Simulation summary

| Crystal | Space group | Case | Theory | Calculated VBM–CBM gap [eV] | lab value |
|---|---|---|---|---|---|
| Mo4S3Se2Te3 | Cm | - | DFT (PBE) | 0.62 | - |
| ordered In₀.₅Al₀.₅P(100) surface | #115 | d_slab = 10.0 Å | HSE06@PBE | 1.62 | In0.5Al0.5P (alloy, F-43m): smallest direct gap = 2.61 eV (film, 6e+17 carriers per cm³, p-type cladding layer in laser structure, photoreflectance) |